First-principles data

| formula | space group | system | theory | remark | net spin moment of the cell [μB] | largest spin moment on one atom [μB] |
|---|---|---|---|---|---|---|
| trigonal SiGe₁₅ | P3m1 | neutral Ge vacancy (site 9 of 15), 48-atom cell | DFT (PBEsol) | doubtful | 0.223 | 0.021 |
| hexagonal zinc telluride | P6₃mc | neutral Zn vacancy, under +1% of biaxial strain in the (0001) plane, 36-atom cell | DFT (PBE) | doubtful | 0.492 | 0.044 |
| trigonal Al₄Se₃S | P3m1 | Cd dopant on an Al site (site 3 of 4), 1 in 16 | PBE+D3(BJ) | doubtful: the moment doesn't fit the electron count, so bands are partly filled on this k-mesh | 0.556 | 0.020 |
| tetragonal MoWO₆ | P4mm | neutral O vacancy (next to 1 W), 32-atom cell | DFT (PBE) | doubtful: the moment doesn't fit the electron count, so bands are partly filled on this k-mesh | 0.560 | 0.118 |
| trigonal InGa₃Se₂S₂ | P3m1 | Sb dopant on a Se site (site 1 of 2), 1 in 8 | HSE06 hybrid DFT | doubtful | 0.500 | 0.144 |
| TiSiC2 | P3m1 | N substituting for C (site 6 of 8), 1 in 24 | DFT (PBE) | - | 0.998 | 0.134 |
| cubic Sr₃AsCl₃ | Pm-3m | neutral H interstitial defect, 28-atom cell | DFT (PBEsol) | - | 1 | 0.126 |
| tetragonal InGa₂N₃ | I-4m2 | C dopant on a N site (next to 4 Ga), under +2% of biaxial strain in the (001) plane (on the ordered crystal's own axes), 6.67% C | DFT-LDA | doubtful: the moment doesn't fit the electron count, so bands are partly filled on this k-mesh | 0.704 | 0.214 |
| monoclinic Ge₂Si₇C₃ | Cm | neutral Si vacancy (site 7 of 7), 36-atom cell | MS2 | doubtful: the moment doesn't fit the electron count, so bands are partly filled on this k-mesh | 0.801 | 0.175 |
| Al3V3C4O4 | Pm | F substituting for O (next to 3 V), 25% F | HSEsol | - | 3.33 | 1.431 |
| ilmenite-type MnSnO3 | R-3 | neutral Mn-on-Sn antisite, 40-atom cell | AM05 | - | 3 | 4.461 |
| Ga2TeSe | P63mc | As substituting for Se, 1 in 8 | PBEsol+D3(BJ) | doubtful | 0.008 | 0.000 |
| monoclinic La₂Ti₂SiO₉ | C2/m | neutral O vacancy (site 7 of 7), 28-atom cell | DFT (PBE) | doubtful: the moment doesn't fit the electron count, so bands are partly filled on this k-mesh | 0.500 | 0.181 |
| Suzuki-type Na₆MnCl₈ | - | neutral Cl vacancy (5-fold site), 30-atom cell | DFT (PBE) | - | 9 | 4.588 |
| GaAl2N3 | P3m1 | C substituting for N (site 2 of 6), 16.7% C | PBE0 | doubtful | 0.120 | 0.079 |
| Ca2GeO4 | P21/c | N substituting for O (site 2 of 4), 1 in 16 | DFT (PBE) | - | 1 | 0.725 |